Computed values

At the r²SCAN level, Cu2MnGaS4 in I-42m shows an ε2^inter(3 eV) of 3.3 and an ε2^inter(5 eV) of 4.7.